Calculated properties

Pd(111) (clean surface), C atom (in CH3In; bonded to 3 H and In) of reacted InMe3 (split into CH3In (on Pd) and 2 × CH3 (on Pd)), θ = 0.95 nm⁻²
functional: r2SCAN ΔSCF on r2SCAN+rVV10 geometries
remark: not checked against measurements; other products may be lower; a charge-transfer final state, so the main line may lie higher
core-level C 1s binding-energy shift (relative to C bonded to 3 H and In in gaseous InMe3, after adding the adsorbate-free surface's work function): -0.50 eV
final-state (screening) part of the C 1s shift (relative to C bonded to 3 H and In in gaseous InMe3, after adding the adsorbate-free surface's work function): -2.13 eV

Ga single atom + V_S(top) + V_S(bottom), nearest pair, in free-standing 1T-HfS2 monolayer
functional: r2SCAN+rVV10
remark: not checked against measurements; may not be converged; assumes that the spin changes freely
barrier to pass through the sheet from its deepest site: 0.27 eV

interstitial molecular N2 in amorphous InGaZnO4 quenched at 270 K/ps, for E_F at the CB minimum and a reservoir of N2 gas, at the edge of a void where it settles at charge 0 as undissociated N2, one N having zero metal coordination and its partner attached to In at 2.52 Å
functional: DD-PBE0
remark: a learned potential made the glass; not checked against measurements; without dispersion; one site in one model
formation energy (charge 0): 1.08 eV

thermal ALD of NiAl on Al-terminated NiAl(100) from Ni(iPr-amd)2, then AlH3(N(CH3)3), doses: 10 Pa for 2 s then 100 Pa for 10 s, with 5 s purges, iPr-amd: N,N'-diisopropylacetamidinate
functional: a mean-field microkinetic model on RPBE//rev-vdW-DF2 (worse than guessing on published processes)
remark: this model missed its lab check; the model has no sink for the precursor's carbon, so any that stays limits growth; the cycles deposit an excess of the co-reactant's metal; the co-reactant alone keeps depositing its own metal
net Al growth per cycle (400 °C): 3.7e+06 atoms/nm²
net Ni growth per cycle (400 °C): 0.00 atoms/nm²

N substituting for O near the a-Al2O3/a-InGa3Zn2O8 interface, 1.1 Å into the amorphous InGa3Zn2O8 from interface 1, at a site bonded to 2 Ga + 1 In, Fermi level at the VBM of amorphous InGa3Zn2O8, against N2 molecules and O2 molecules
functional: DFT (r2SCAN)
remark: one site in one model; includes a wider rearrangement of the stack; not converged with the cell's size; an unsure charge correction; its depth differs with its charge; not checked against measurements
formation energy (charge +4): -0.20 eV

zircon-type hafnium silicate, interstitial platinum atom (Pt_i), using elemental reference phases for the atomic chemical potentials
functional: r2SCAN with HSE06 band edges
remark: a lower state may be missing; not checked against measurements
formation energy with Fermi level in mid gap: 6.59 eV
most stable charge with Fermi level in mid gap: 0.00 e

GaInS2Se monolayer (α-In2Se3 type, S-Ga-Se-In-S bottom to top), reversed form, fourfold metal above, in the cell of the polar form with fourfold metal below
functional: r2SCAN+rVV10
remark: not checked against measurements
energy relative to the polar form: 420.10 meV per 5-atom cell
electrostatic potential step (vacuum above minus below): 1.260 V

aqueous cleavage of the Si-O bond of Si(OSiH3)2(SiH3)-OSiH3 (a cluster model of silicon's native oxide) by H3PO4, plus 3 explicit H2O, etchant conc. 1 M, proceeding associatively
functional: r2SCAN-D4/SMD//B3LYP-D4
remark: this method missed its lab check
Gibbs energy barrier at 25 °C (largest rise from the reactants or any minimum reached first): 72.9 kJ/mol
log10 of the Eyring rate per bond in s⁻¹ (25 °C, 1 mol/L of etchant): 0.0

(11-20)-oriented AlN surface, otherwise free of adsorbates, reaction H2(g) + Cl* → H* + HCl(g) (exchange with a surface group; the molecule's H atom bonds to the surface group's Cl atom, and the rest of the molecule stays on the surface) at a surface Al atom, next to one H-capped N atom, supercell area 1.07 nm²
functional: HSE06-D3(BJ)//r2SCAN+rVV10
remark: not checked against measurements
adsorption energy before reaction (negative if bound): -0.35 eV
reaction energy (from the separated reactants to the separated products): 1.88 eV

NbSi2 [P6222], Sc on Si's site, rich limits set by the pure elements or spontaneous vacancies, ignoring other compounds
functional: RPBE on r2SCAN geometries
remark: not checked against measurements
solution energy (Nb-rich, Sc from bulk Sc): 0.53 eV
solution energy (Si-rich, Sc from bulk Sc): 1.32 eV

otherwise clean InP(111)A (2×2), reaction AsH2C(CH3)3(g) + CH3* → AsHC(CH3)3* + CH4(g) (exchange with a surface group; the molecule's H atom bonds to the surface group's C atom, and the rest of the molecule stays on the surface) at a surface In atom, P-H at a neighbouring site, 1.80 nm² periodic surface cell
functional: rev-vdW-DF2//r2SCAN+rVV10
remark: not checked against measurements
adsorption energy before reaction (negative if bound): -0.70 eV
reaction energy (from the separated reactants to the separated products): -1.20 eV
reaction energy (from the separated reactants to the adsorbed products, before desorption): -1.35 eV
desorption energy of the gaseous product: 0.15 eV

hydroxylated α-cristobalite SiO2(101) with 4.9 single silanols per nm², reaction O-SiH2Me* + O3 → O-SiHMe(OOOH)* (oxidant's insertion; following O-H* + SiH3Me → O-SiH2Me* + H2; the grafted Si is bonded to one O of the surface), 1.63 nm² surface cell
functional: ωB97M-V//r2SCAN+rVV10
remark: not checked against measurements
adsorption energy before reaction (negative if bound): -0.32 eV
reaction energy (from the separated reactants to the product): -3.92 eV
reaction energy (from the separated reactants to the product, at the best site found): -4.29 eV

bare (10-10) face of Ru, recoil ejection of Ru from the surface, velocity given to the outermost Ru at 25° to the outward normal, random open azimuth, bonded to the surface through 8 Ru–Ru bonds, 0.92 nm² cell, T = 0 K
functional: r2SCAN molecular dynamics
remark: this method missed its lab check on differences between elements' cohesive energies; r2SCAN probably overstates the slab's magnetism; a weaker kick sends it skimming sideways, and might free it in the end
threshold recoil energy: 10.8 eV
ratio of the threshold recoil energy to the frozen-atom removal energy: 1.40

La2O3(0001) (hexagonal, hydroxylated, 10.0 OH/nm²), C atom (bonded to H and 2 C) of intact adsorbed hexafluoroacetylacetone (enol), θ = 0.83 nm⁻²
functional: r2SCAN+rVV10
remark: one of several forms of this termination; the surface is metastable, as it has a lower form; a bond of the surface opens
bond length C-H: 1.08 Å
shortest bond length C-C: 1.36 Å
longest bond length C-C: 1.51 Å
height above the adsorbate-free surface's top heavy atom: 1.8 Å

amorphous InGaO_x (In/Ga = 1/5), Ga atom (bonded to 5 O; 3.97 Å from the defect) at interstitial H (charge -1; as a hydroxyl; nearest metals Ga at 2.6 Å, In at 2.7 Å, Ga at 2.8 Å, Ga at 2.9 Å and Ga at 3.2 Å)
functional: LAK on r2SCAN geometries
remark: such values missed their lab check; a learned potential made the glass; metals trap two of the electrons, and in HSE06 such forms are almost never as stable as charge +1; includes a lasting rearrangement of the glass; the sign means little, as η is near 1
quadrupole coupling C_Q of ⁷¹Ga: -21.8 MHz

ordered Hf0.5Zr0.5O2 [No. 7], fluorine-fluorine pair (FO–FO), polar orthorhombic phase, Hf and Zr in alternate (001) planes, charge -1, spin 1/2, on the O site with 1 Hf and 2 Zr at a mean 2.11 Å and the O site with 1 Hf and 2 Zr at a mean 2.11 Å, about C1 symmetry, nucleus: Zr with 6 O at 2.09 to 2.55 Å and 1 F at 2.14 Å, 3.31 Å from the atom with the most spin
functional: hybrid DFT (HSE06)
remark: not checked against measurements; this charge is never the stable one
quadrupole coupling eQVzz/h of ⁹¹Zr: 35.4 MHz
field-gradient asymmetry η: 0.51

cubic Y2O3 [Ia-3], Hf on Y's site next to interstitial H, charge -1, C1 symmetry, local vibrational mode: the 2nd highest of 3
functional: DFT (r2SCAN)
harmonic wavenumber: 1111 cm-1
harmonic wavenumber (D in place of the defect's H): 799 cm-1

amorphous In-Ga-Zn-O (In:Ga:Zn = 2:3:1), O atom (neighbours Ga at 1.80 Å (which has 4 O), In at 2.09 Å (5 O), In at 2.15 Å (5 O); 3.24 Å from the defect) at an O vacancy (charge +2; the missing O was bonded to 2 Ga and 1 Zn; nearest metals Ga at 1.7 Å, Ga at 2.3 Å, Zn at 2.5 Å, Ga at 3.4 Å and Zn at 3.7 Å)
functional: LAK on r2SCAN geometries
remark: such values missed their lab check; a learned potential made the glass; includes a lasting rearrangement of the glass
quadrupole coupling C_Q of ¹⁷O: 4.85 MHz
field-gradient asymmetry η: 0.74

Cr at the Cu/TaN coincidence phase boundary, (111) plane of Cu against the Ta-terminated (0001) plane of WC-type TaN, 1 solute per 0.66 nm², 4:3 surface unit cell match, twist angle 30°, TaN strain -0.6% and -0.6%
functional: DFT (r2SCAN)
remark: not checked against measurements; an idealized interface, with no sites tried inside the TaN; the host has moments that may be an artifact; the conductor would break within itself first
free-surface segregation energy from a substitutional site in bulk Cu (negative if bound) (solute on the Cu fracture surface): -0.10 eV

NH3 on Ir(211) at an initial Cp coverage of 1.6 nm⁻², surface cell area 1.82 nm²
functional: rev-vdW-DF2
net Bader charge on the adsorbate: 0.19 e
work function change on adsorption: -0.36 eV
highest harmonic wavenumber of the adsorbate: 3445 cm-1

the gas-phase insertion SiCl(CH3)3 + SiF2 → CH3Si(CH3)2SiClF2
functional: CCSD(T)//ωB97X-D3(BJ)
remark: the same calculation in ωB97M-V missed its lab check on activation energies
activation enthalpy at 298 K (from separated reactants, singlet path): 73.7 kJ/mol

amorphous Ni36Al24C40, melt-quenched
functional: DFT-PBEsol
remark: some light atoms bonded to each other; not fully relaxed; a learned potential made the glass
density: 5.08 g/cm³

elementary step cyclo[C(O)CCH2CHCHCCHCH]* + O* -> cyclo[C(O)CCHCHCHCCHCH]* + OH* on the Rh(100) surface
functional: RPBE//rev-vdW-DF2
activation barrier from the separately adsorbed reactants: 0.84 eV

clean GaN(10-10), surface N atom (bonded to 3 Ga, and to W of the adsorbate; 0.2 Å above the adsorbate-free surface's top heavy atom) beside the adsorbed product of the step WF6 → WF5* + F*, θ = 1.01 nm⁻²
functional: HSE06 ΔSCF on r2SCAN+rVV10 geometries
remark: its lab check passed, but had no case like this; the product may have lower forms
core-level N 1s binding energy (from the vacuum level of the adsorbate-free surface, calibrated to one measured line): 402.94 eV
core-level N 1s binding-energy shift (relative to the substrate's own line): 1.16 eV

amorphous In-Ga-Zn-O (In:Ga:Zn = 3:2:1), O atom (bonded to 3 In and 1 Ga; 2.90 Å from the defect) at interstitial H (charge +1; as a hydroxyl; nearest metals Ga at 2.5 Å, In at 2.6 Å, Ga at 2.6 Å, In at 2.7 Å and In at 2.8 Å)
functional: DFT (r2SCAN)
remark: such values missed their lab check; a learned potential made the glass
quadrupole coupling C_Q of ¹⁷O: -1.22 MHz
field-gradient asymmetry η: 0.30

orthorhombic Hf0.5Zr0.5O2(100)/amorphous SiO2 stack, Zr atom (bonded to 6 O at 1.99 to 2.79 Å and 1 Cl at 2.50 Å; bonded to the added Cl; 1.5 Å into the orthorhombic Hf0.5Zr0.5O2 from the interface) at an O vacancy with added Cl (charge +1; 0.1 Å into the amorphous SiO2 from the interface) in a stack
functional: hybrid DFT (HSE06)
remark: one small model of the interface; the alloy is an ordered stand-in
intrinsic-atomic-orbital (IAO) charge of Zr (ground state): 1.56 e

bare Mo(110), band of the up-and-down vibration of H bonded to three Mo (mixed with the in-plane vibration of H bonded to three Mo; one mode per cell) at the reacting site before the step SiH3* → SiH2* + H* (earlier: SiH4 dissociates at its bond to H), 1.1 nm² cell
functional: DFT-PBEsol
remark: such values missed their lab check in r2SCAN+rVV10
harmonic wavenumber: 1226 cm-1

aqueous HF etching step breaking the Si-O bond of Si(CH2CH2CF3)(CH3)2-OSiH3 (silylated oxide or low-k film cluster model), plus 3 explicit H2O, etchant conc. 1 M, proceeding associatively
functional: PBE0-D3(BJ)/SMD//B3LYP-D4
remark: this method missed its lab check; the change with temperature is unreliable
log10 of the Eyring rate per bond in s⁻¹ (80 °C, 1 mol/L of etchant): -5.4

chlorine-terminated Ge(001)-2×1 surface, neutral S atom on Ge's site, 1.28 nm² surface cell
functional: rev-vdW-DF2//r2SCAN+rVV10
remark: r2SCAN+rVV10 missed its lab check; includes a rearrangement of the surface
segregation energy from the ninth atomic layer to the third atomic layer (between the dimer rows) (negative if favourable): -0.23 eV
segregation energy from the ninth atomic layer to the third atomic layer (under a dimer row) (negative if favourable): -0.76 eV

zinc-blende boron nitride, native boron interstitial (B_i), total spin moment of 0 μB in the +3 charge state and 1 μB in the +2 charge state
functional: HSE06 + one-dimensional multiphonon theory
remark: one charge is never the lowest (negative U); one vibration describes it poorly; from an extrapolated curve; near or past the s-wave limit, so it only shows fast capture; such values missed their lab check badly, and real capture can be far faster
direct multiphonon capture cross-section at 300 K (electron capture at charge +3): 4.2e-13 cm²
direct multiphonon capture cross-section at 150 K (electron capture at charge +3): 8.4e-13 cm²
direct multiphonon capture cross-section at 450 K (electron capture at charge +3): 2.8e-13 cm²
direct multiphonon capture coefficient at 300 K (electron capture at charge +3): 7.6e-06 cm³/s
activation energy of the capture cross-section near 300 K (electron capture at charge +3): -0.03 eV

(0001)-oriented beta-Si3N4 with surface concentrations of 6.0 NH2/nm2 and 6.0 NH/nm2, reaction N-SiH(NMe2)2* + NH3 + NH3 → N-SiH(NH2)(NMe2)* + HNMe2 + NH3 (co-reactant's ligand exchange; following N-H* + SiH(NMe2)3 → N-SiH(NMe2)2* + HNMe2; the grafted Si is bonded to one NH of the surface), 1.50 nm² supercell
functional: RPBE//r2SCAN+rVV10
remark: r2SCAN+rVV10 missed its lab check on barriers
activation barrier (from the adsorbed state): 1.95 eV
transition-state energy (relative to the separated reactants): 1.95 eV
reverse barrier (from the adsorbed products): 1.95 eV

rutile germanium dioxide, technetium on the germanium site (TcGe), charge +1, spin 1, about C2h symmetry, nucleus: O with 3 Ge at 1.88 to 1.91 Å, 3.45 Å from the atom with the most spin, mean of 4 alike
functional: hybrid DFT (HSE06)
remark: the ground state is unsure
isotropic ¹⁷O hyperfine coupling a: -3.78 MHz
axial ¹⁷O hyperfine coupling b (A∥ = a + 2b): -0.62 MHz
quadrupole coupling eQVzz/h of ¹⁷O: 8.11 MHz
field-gradient asymmetry η: 0.11
net spin on the atom (in its Voronoi cell): 0.007 electrons
net s spin on the atom (in its PAW sphere): 0.001 electrons